{"compound": "FePtSi", "space_group": "#194", "method": "GGA-PBEsol", "total magnetic moment per atom [μ_B/atom]": 0.78}
{"compound": "ReS₄Se₂Ta₂", "space_group": "#156", "method": "r2SCAN+rVV10", "remark": "doubtful: the run may have ended in a false, metastable or unconverged electronic or spin state", "total magnetic moment per atom [μ_B/atom]": 0.02}
{"compound": "Ni₇Zn₃", "space_group": "#12", "method": "r2SCAN meta-GGA", "total magnetic moment per atom [μ_B/atom]": 0.24}
{"compound": "CoV", "space_group": "#221", "system": "uniaxial [110] strain of +1%, laterally clamped", "method": "LAK", "total magnetic moment per atom [μ_B/atom]": 0.99}
{"compound": "CaRhCoP2", "space_group": "I-4m2", "system": "+0.75% biaxial strain in the (100) plane", "method": "BLYP", "total magnetic moment per atom [μ_B/atom]": 0.12}
{"compound": "FeS₂Zr", "space_group": "#51", "method": "r2SCAN meta-GGA", "remark": "not the ground state", "total magnetic moment per atom [μ_B/atom]": 0.72}
{"compound": "Pt7Ni", "space_group": "Fm-3m", "system": "spins alternating (111) planes", "method": "r2SCAN meta-GGA", "total magnetic moment per atom [μ_B/atom]": 0.00}
{"compound": "CoTi", "space_group": "#221", "system": "uniaxial strain ∥ [111]: -1.2%", "method": "PBEsol+SOC", "remark": "doubtful", "total magnetic moment per atom [μ_B/atom]": 0.33}
{"compound": "Ti4ZrFe5", "space_group": "P4/mmm", "system": "on the lattice of Hf4ZrFe5", "method": "DFT-LDA", "total magnetic moment per atom [μ_B/atom]": 0.00}
{"compound": "Co₃Ni₄Pt₃", "space_group": "#156", "system": "same cell size and shape as Fe₃Co₃Ni₄", "method": "HSE06 hybrid DFT", "total magnetic moment per atom [μ_B/atom]": 0.96}
{"compound": "CoPt2Pd", "space_group": "P4/mmm", "system": "spins parallel", "method": "GGA-PBEsol", "total magnetic moment per atom [μ_B/atom]": 0.72}
{"compound": "S₆Se₂Ti₃V", "space_group": "#156", "system": "same cell size and shape as W₃VS₆Se₂", "method": "DFT-LDA", "total magnetic moment per atom [μ_B/atom]": 0.06}